* amorphous-phase InGaZnO4, O atom (bonded to 3 Ga; 2.80 Å from the defect) at an O vacancy holding one H (charge +1; as H on metal; the missing O was bonded to 2 In, 1 Ga and 1 Zn; nearest metals Ga at 1.7 Å, In at 2.4 Å, Zn at 2.6 Å, In at 2.8 Å and Zn at 3.2 Å): LAK on r²SCAN geometries (remark: such values missed their lab check; a learned potential made the glass) ¹⁷O C_Q 4.80 MHz